Calculated properties

HSE06+D3 predicts that rutile TiO2 (P42/mnm) (remark: of the electrons alone, at long wavelengths) has a refractive index of 2.45 and a Δn of 0.198. Experimentally, it has a refractive index of 2.903 (rutile, at 589 nm, higher of two principal indices) and a size of the birefringence of 0.287 (rutile, visible).
r²SCAN predicts that Ca2MgO7Si2 (P-421m, no. 113) (geometry optimized at the r²SCAN-D4 level) (remark: of the electrons alone, at long wavelengths) has a refractive index of 1.66 and a Δn of 0.00822. Experimentally, it has a refractive index of 1.63 (akermanite, at 589 nm, single value for birefringent crystal) and a size of the birefringence of 0.008 (åkermanite, at 589 nm, approximate value).
vdW-DF3-opt2 predicts that orthorhombic perovskite CaO3Zr has an elastic tensor component C33 of 258 GPa, an elastic tensor component C44 of 80.8 GPa and an elastic tensor component C66 of 92.6 GPa.
vdW-DF3-opt2 predicts that α-BeO4S has a cell parameter a of 4.454 Å and a lattice constant c of 6.941 Å. Experiment gives it a = 4.493, c = 6.894 Å (tetragonal).
revPBE predicts that FeO (Fm-3m) (remark: in its own antiferromagnetic order) has a net magnetization of 0.00 μ_B/atom.
B3LYP gives rock-salt CrN (Fm-3m, no. 225) (remark: in its own antiferromagnetic order) a net magnetization of 0.00 μ_B/atom.
revPBE+D3 gives I2O6Pd (Pbca, no. 61) a computed bandgap energy of 1.02 eV.
vdW-DF3-opt2 gives HgPt (P4/mmm, no. 123) a formation energy per atom of 0.02 eV per atom.